According to HSE06+D3, rhombohedral ZnHgSeS (space group #160) has a computed minimum direct band gap of 1.28 eV, a computed E_gap with SO coupling of 1.23 eV, a mass per unit volume of 6.66 g/cm3 and an energy relative to competing phases of 67 meV/atom.